First-principles data

Within PET-OMat-S (machine-learned potential), Ag replacing In in rock-salt indium nitride (1-in-16 replacement) is found to have a substitution energy E_sub of 2.7 eV.
Pt replacing Ni (next to 12 Ni) in CrNi3 in P4/mmm (1-in-27 replacement) was studied in DFT (r2SCAN), where its substitution energy E_sub equals -0.3 eV.